{"compound": "gas-phase dissociation WCl5(OSiMe3)⁺ → WCl5⁺ + OSiMe3", "method": "ωB97M-V//ωB97X-D3(BJ)", "remark": "not checked against measurements; the ion is at best metastable", "dissociation energy at 0 K [eV]": 2.75}
{"compound": "cubic RuSi", "space_group": "Pm-3m", "system": "vacancy-mediated Cu diffusion, substitutional on the Si site, paired with V_Si", "method": "RPBE on r2SCAN geometries", "remark": "not checked against measurements; activation energies built on it missed their lab check", "Em (3D) [eV]": 1.99, "highest saddle-point energy for solute jumps, relative to the most stable solute–vacancy pair [eV]": 1.99}
{"compound": "missing O atom near the interface of amorphous Hf0.5Zr0.5O2 with amorphous SiO2", "system": "0.3 Å into the amorphous Hf0.5Zr0.5O2 from interface 1, total charge 0, reaction: the O vacancy + H2 → 2 H on its cations", "method": "r²SCAN", "remark": "one path at one site in one model; the H2 is bound to the site; the reactants have a lower arrangement; only H's modes are counted; not checked against measurements", "vibrational zero-point term in the forward activation barrier for ¹H [eV]": -0.080, "ZPE correction to Ea,fwd with D in place of H [eV]": -0.057, "zero-point correction to the reverse barrier with hydrogen [eV]": -0.069, "ΔE_ZPE,rev (D) [eV]": -0.049, "change in reaction energy due to zero-point energy, for hydrogen [eV]": -0.011, "zero-point energy contribution to ΔE of reaction, with deuterium [eV]": -0.008}
{"compound": "reaction TiI4(g) + Si3H8(g) → TiSi2(s) + SiI4(g) + 4 H2(g)", "method": "ωB97M(2) with measured sublimation enthalpies and rev-vdW-DF2's formation energy of the solid", "remark": "the same calculation in ωB97M-V missed its lab check", "ΔHr at 298 K [eV]": -0.83}
{"compound": "decomposition of N2H4* to NH2NH* + H* on the (321) surface of molybdenum precovered with ethylbenzene at 1.2 molecules per square nanometer", "system": "1.67 nm² cell, PhEt: ethylbenzene", "method": "harmonic transition-state theory on rev-vdW-DF2", "remark": "this method missed its lab check on clean surfaces' barriers", "200 °C forward rate constant, log10(k/s⁻¹)": 9.3, "300 °C forward rate constant, log10(k/s⁻¹)": 10.0, "400 °C forward rate constant, log10(k/s⁻¹)": 10.4, "log10 of the backward rate constant in site⁻¹ s⁻¹ at 300 °C and unit coverages": -1.6}
{"compound": "Si3H8 on Si-terminated tetragonal WSi2(112) with 14.5 preadsorbed F atoms per nm²", "system": "periodic surface cell of 1.24 square nanometres", "method": "rev-vdW-DF2", "remark": "the surface itself rearranges; the layer rearranges into a lower form than its reference; the layer has a lower arrangement that the search missed; may include a further rebuilding of the surface", "longest silicon-hydrogen bond length in the adsorbate [Å]": 1.50, "longest Si-Si bond length in the adsorbate [Å]": 2.36}
{"compound": "hexagonal La2O3(0001) hydroxylated to 10.0 OH groups/nm²", "system": "surface O atom (bonded to 5 La; 3.4 Å below the adsorbate-free surface's top heavy atom) beside the adsorbed product of the step O-H* + O-AlMe2* → (O)2AlMe* + CH4 (earlier: AlMe3 monomer binds at O-H and loses Me as CH4), adsorption density 0.83 nm⁻²", "method": "r2SCAN+rVV10", "remark": "one of several forms of this termination; the surface is metastable, as it has a lower form; the product may have lower forms", "shortest O–La bond [Å]": 2.42, "maximum O–La bond length [Å]": 2.95}
{"compound": "NH2 on a fluorinated monoclinic ZrO2(001) slab with 7.5 F in bridging sites per nm²", "system": "adsorbed without dissociation, 0.93/nm²", "method": "ωB97M-V//r2SCAN+rVV10", "remark": "not checked against measurements", "adsorbate binding energy Eb (more negative = stronger binding) [eV]": -1.24}
{"compound": "RuAl(110) with 4.0 F per nm² on its terrace", "system": "etch step *RuF + *F → RuF2(g) (the Ru is an adatom, and takes F from the terrace), 1.00 nm² cell", "method": "r2SCAN+rVV10", "remark": "not checked against measurements; its electronic state is in doubt; r2SCAN+rVV10's magnetism here may be an artefact", "backward barrier from the adsorbed product state [eV]": 0.09}
{"compound": "In-Ga-Zn oxide (amorphous, 1:4:1 metal atomic ratio)", "system": "O atom (bonded to 1 In and 2 Ga; 3.05 Å from the defect) at interstitial H (charge -1; as a hydroxyl; nearest metals Zn at 2.4 Å, Ga at 2.5 Å, Zn at 2.6 Å, Ga at 2.6 Å and In at 3.1 Å)", "method": "r²SCAN", "remark": "not checked against measurements; a learned potential made the glass; metals trap two of the electrons, and in HSE06 such forms are almost never as stable as charge +1; includes a lasting rearrangement of the glass; without the cell's charged background, about 0.2 eV higher per unit of positive charge; with the core hole its sign may differ", "O 1s XPS binding energy shift (initial-state approximation) referenced to the mean of all O sites in the defect-free film [eV]": 0.20, "O 1s binding energy shift without final-state effects, relative to the same atom in the absence of the defect [eV]": 0.10}
{"compound": "hydroxylated monoclinic HfO2(-111), with 2.3 terminal OH and 2.3 bridging OH per nm²", "system": "loss peak (mostly the O-H stretch of hydrogen-bonded OH bonded to two Hf) in the infrared difference spectrum (after less before, reacting groups only, field normal to the surface, 20 cm-1 line width) of the step O-H* + TaCl5 → O-TaCl4* + HCl, 1.3 nm² cell", "method": "r2SCAN+rVV10", "remark": "not checked against measurements; the product may have lower forms", "IIR lost per cell (one line of equal height) [km/mol]": 110}
{"compound": "the aqueous oxidation of the Si-H bond of Si(CH3)3-H (a cluster model of hydrogen-rich SiC or SiCO) by HO2⁻", "system": "3 further explicit waters, etchant at 1 mol/L, multistep oxidation", "method": "DLPNO-CCSD(T)/CBS//B3LYP-D4 plus ωB97M-V/SMD solvation", "remark": "this method missed its lab check", "Gibbs free energy of association of the separated reactants into the reactant complex at 25 °C [kJ/mol]": 18.7, "free energy of TS1 (Si–O formation with H transfer) relative to the isolated reactants at 25 °C [kJ/mol]": 108.0, "Gibbs free energy of the first intermediate (adduct) relative to the separated reactants at 25 °C [kJ/mol]": 94.3, "Gibbs energy of the Si–H cleavage transition state (TS2) at 25 °C measured from the reactants at infinite separation [kJ/mol]": 105.7, "ΔG(IM2) relative to isolated reactants (bond cleaved, new group on central atom, T = 25 °C) [kJ/mol]": 46.1, "free energy of transition state 3 relative to the isolated reactants, H-O bond forming as the O-O bond breaks, 25 °C [kJ/mol]": 108.0}
{"compound": "amorphous GeSe network", "system": "one H2O molecule", "method": "rev-vdW-DF2 on r2SCAN+rVV10 geometries", "remark": "not checked against measurements; a learned potential made the glass; in some cells a lower path may be missing, or what the saddle joins is unconfirmed, or the barrier is only a lower bound for its path", "median activation energy of permeability for 5 model cells (peak of the lowest-barrier path across the glass, gas-phase reference) [eV]": 0.78, "median percolation barrier for diffusion through 5 glass cells, each measured from its deepest site [eV]": 1.13}
{"compound": "TS2 of the aqueous SiH(GeH3)2-GeH3 + H2O reaction assisted by H3PO4 (Si–Ge cleavage, cluster model of SiGe)", "system": "3 further explicit waters, etchant at 1 mol/L, direct path with no adduct; at this point: 3 H transfers", "method": "ωB97M-V/SMD//B3LYP-D4", "IAO partial charge of the central Si [e]": 0.74, "IAO charge q(Ge) of the leaving atom [e]": -0.11}
{"compound": "bare NiSi (010) substrate (Pnma axes, b < a, c)", "system": "F atom (bonded to Si of the surface) of reacted hexafluorobutadiene (split into C4F5 (on Ni and Si) and F (on Si)), adsorption density 0.89 nm⁻²", "method": "RPBE ΔSCF on r2SCAN+rVV10 geometries", "remark": "not checked against measurements; the thin slab distorts; the surface is metastable, as it has a lower form; other products may be lower", "EB(F 1s) plus adsorbate-free surface work function, minus EB of F bonded to C in gaseous C4F6 (F–C 1.35 Å) [eV]": -4.07}
{"compound": "bare rutile TiO2(110)", "system": "O atom (in ClMoO2; bonded to Mo) of reacted MoO2Cl2 (split into ClMoO2 (on O and Ti) and Cl (on Ti)), coverage 0.87 per nm²", "method": "r2SCAN+rVV10", "remark": "other products may be lower", "O–Mo bond length [Å]": 1.67, "vertical distance above the highest heavy atom of the adsorbate-free surface [Å]": 2.4}
{"compound": "monoclinic Al7BN8", "space_group": "Cm", "system": "point defect Ni_i, ordered alloy, chemical potentials referenced to the elemental phases", "method": "HSE06", "remark": "a lower state may be missing; a hybrid suits this metal reservoir poorly; not checked against measurements", "defect formation energy with EF halfway between the VBM and CBM [eV]": 1.93, "favored charge state for the Fermi level at the gap center [e]": 0.00, "defect formation energy of the +2 charge state for EF at the valence band edge [eV]": -0.80, "defect formation energy of the +1 charge state for EF at the valence band edge [eV]": -0.39, "defect formation energy of the 0 charge state for EF at the valence band edge [eV]": 1.93, "defect formation energy of the -2 charge state for EF at the valence band edge [eV]": 11.47}
{"compound": "the reaction HCOOH* → HCO* + OH* on Ir(211) precovered with 1.6 hfac per nm²", "system": "1.82 nm² cell, hfac: hexafluoroacetylacetonate", "method": "r2SCAN+rVV10//rev-vdW-DF2", "remark": "the same calculation in rev-vdW-DF2 missed its lab check on clean surfaces' barriers; the barrier may be too high, as the path starts above the reactants' lowest state; the clean surface's cell may differ in width", "transition-state energy relative to that on the clean surface, both referenced to the gas phase [eV]": 0.12}
{"compound": "β-Ga2O3", "space_group": "C2/m", "system": "Li on Ga's site, charge -1, spin 1/2, on the Ga site with 4 O at a mean 1.84 Å, about Cs symmetry, nucleus: Ga with 4 O at 1.78 to 1.88 Å, 3.48 Å from the atom with the most spin, mean of 2 alike", "method": "PBEsol on HSE06 geometries", "remark": "the sign means little, as η is near 1", "⁶⁹Ga nuclear quadrupole coupling eQV_zz/h [MHz]": 21.6}
{"compound": "reaction of H3O⁺(aq) with the low-k SiOCH model cluster Si(CH3)(OH)2-OH that hydrolyzes the Si–O bond", "system": "3 extra explicit H2O, [etchant] = 1 M, associative pathway", "method": "LC-ωPBE-D3(BJ)/SMD//B3LYP-D4", "remark": "this method missed its lab check; the change with temperature is unreliable; probably too high, as the hydronium must stay beside the bond", "log10 of the pseudo-first-order Eyring rate constant per bond in s⁻¹ at 80 °C and 1 mol/L etchant": -1.0, "log10 of the pseudo-first-order Eyring rate constant per bond in s⁻¹ at 160 °C and 1 mol/L etchant": -0.3}
{"compound": "o-Hf0.5Zr0.5O2 (Pca2_1) anion-doped with S on 1.56% of the anion sublattice", "system": "fully relaxed Hf16Zr16O63S supercell, one special quasi-random structure", "method": "HSE06", "remark": "not checked against measurements", "calculated energy band gap (counting any defect levels) [eV]": 4.7}
{"compound": "reaction MoBr4(g) + 12 SiH2Cl2(g) → MoSi2(s) + 8 SiHCl3(g) + 2 SiBr2(g) + 8 H2(g)", "method": "RPBE//rev-vdW-DF2", "remark": "this method missed its lab check, putting depositions too far uphill", "ZPE-uncorrected reaction energy (electronic energies only) [eV]": -0.66, "Gibbs free energy of reaction at 200 °C and 1 bar partial pressure of each gas [eV]": -3.17, "Gibbs free energy of reaction at 300 °C and 1 bar partial pressure of each gas [eV]": -3.61, "Gibbs free energy of reaction at 400 °C and 1 bar partial pressure of each gas [eV]": -4.07}
{"compound": "beta-Si3N4", "space_group": "P63/m", "system": "Pd on Si's site, charge -2, spin 1, about Cs symmetry, nucleus: Pd with 4 N at 2.03 to 2.06 Å, part of the defect and with the most spin", "method": "PBEsol on HSE06 geometries", "remark": "transition-metal guests' couplings missed their lab check; the orbital term is left out, and may be large", "¹⁰⁵Pd isotropic hyperfine coupling constant A_iso [MHz]": 15.3, "¹⁰⁵Pd axial hyperfine constant b (with A∥ = a + 2b) [MHz]": -11.5}
{"compound": "clean Ru(0001) surface", "system": "C atom (in C6H18HfN3; bonded to 3 H and N; C-N 1.44 Å) of the adsorbed product of the step Hf(NMe2)4 → Hf(NMe2)3* + NMe2*, adsorption density 0.99 nm⁻²", "method": "RPBE ΔSCF on r2SCAN+rVV10 geometries", "remark": "not checked against measurements; the product may have lower forms; the hole is probably overscreened in this small cell; a charge-transfer final state, so the main line may lie higher", "core-level C 1s binding-energy shift (relative to C bonded to 3 H and N in gaseous Hf(NMe2)4, a mean over 8 such atoms, after adding the adsorbate-free surface's work function) [eV]": -0.28}
{"compound": "gaseous V(SiMe3)Cl3", "system": "name: trichloro(trimethylsilyl)vanadium", "method": "ωB97X-D3(BJ)", "vibrational zero-point energy [eV]": 3.170}
{"compound": "ZrN", "space_group": "Fm-3m", "system": "Bi migration by the vacancy mechanism, on Zr's site, paired with a vacancy of Zr", "method": "r²SCAN", "Bader charge on Bi in the most stable configuration [e]": 1.50, "μ(Bi) in the lowest-energy state [Bohr magnetons]": 0, "relaxation volume Ω_rel of the lowest-energy state [Å3]": 5.7, "shortest Bi-N distance in the lowest-energy state [Å]": 2.27}
{"compound": "reaction Ti(N(CH3)2)3Cp(g) + 2 SiH3Cl(g) → TiSi(s) + 3 CH3NCH2(g) + SiCl2(g) + 5/2 C2H4(g) + 2 H2(g)", "method": "r2SCAN+rVV10//rev-vdW-DF2", "remark": "this method missed its lab check, putting depositions too far uphill", "ZPE-uncorrected reaction energy (electronic energies only) [eV]": 6.18, "Gibbs free energy of reaction at 200 °C and 1 bar partial pressure of each gas [eV]": 1.87, "Gibbs free energy of reaction at 300 °C and 1 bar partial pressure of each gas [eV]": 1.04, "Gibbs free energy of reaction at 400 °C and 1 bar partial pressure of each gas [eV]": 0.22}
{"compound": "(101) surface of α-cristobalite SiO2 with 4.9 Q³ silanols/nm²", "system": "band of the bend of OH bonded to Hf (the higher in wavenumber of 2 such; one mode per cell) at the reacting site after the step Hf-O-H* + SiMe3(NMe2) → Hf-O-SiMe3* + HNMe2 (earlier: HfCl4 binds at O-H and loses Cl as HCl, then H2O replaces the grafted group's Cl with OH, releasing HCl (three times)), slab model with a cell area of 1.6 nm²", "method": "GGA-PBEsol", "remark": "such values missed their lab check in r2SCAN+rVV10; another conformer than in r2SCAN+rVV10; the product may have lower forms; less sure, as it couples to atoms that were held", "harmonic frequency [cm^-1]": 732}
{"compound": "amorphous Al3O3N network", "system": "reaction Al-N + NH3 → Al-NH2 + H-N of one molecule with one Al-N bond, local environment of one typical 1.91 Å bond: 1 O and 3 N around the attacked Al, 4 Al around the leaving N, whose remaining bonds make 87°, 113° and 114° with that bond", "method": "rev-vdW-DF2 on r2SCAN+rVV10 geometries", "remark": "barely checked against measurements; a learned potential made the glass; other bonds change too; probably about 0.2 eV too low, to judge by coupled cluster on molecules; the search is unsure in glasses with a metal; the attacked bond doesn't fully break", "barrier height ΔE‡ relative to the infinitely separated molecule and glass [eV]": 3.54}
{"compound": "extra Ni atom in OSG (SiCOH) in which one quarter of the bridges are CH2", "system": "ensemble mean over amorphous models, lowest-energy site in each", "method": "r²SCAN", "remark": "not checked against measurements; the glass is a bond-switching model", "charge-state transition level (1+/2+) referenced to the VBM [eV]": 0.45, "charge-state transition level (0/1+) referenced to the VBM [eV]": 2.68, "acceptor ionization energy (1-/0) [eV]": 4.03}
{"compound": "4H-SiC", "space_group": "P63mc", "system": "O_C–Vac_C center, hk configuration on C sites, total magnetic moment 0 μ_B for q = +2 and 1 μ_B for q = +1", "method": "r2SCAN + one-dimensional multiphonon theory with HSE06 coupling", "remark": "such values missed their lab check badly, and real capture can be far faster", "direct multiphonon hole capture cross-section at 300 K, charge state +1 [cm²]": 8.4e-18}
{"compound": "zinc-blende GaAs", "space_group": "F-43m", "system": "Te on As's site next to a vacancy of Ga, net spin 2 μB at charge 0 and 1 μB at charge -1", "method": "HSE06", "remark": "such values missed their lab check", "effective phonon frequency ħΩ for charge state 0 in the 0/-1 configuration coordinate diagram [meV]": 10, "structural relaxation energy of the q = -1 state from the atomic positions of the q = 0 state [eV]": 0.18, "mean number of phonons emitted (Huang–Rhys factor) on relaxing in charge state -1 from the charge 0 geometry": 13, "effective phonon frequency ħΩ for charge state -1 in the 0/-1 configuration coordinate diagram [meV]": 13, "free-to-bound emission linewidth at 0 K (electron capture in charge state 0) [eV]": 0.12}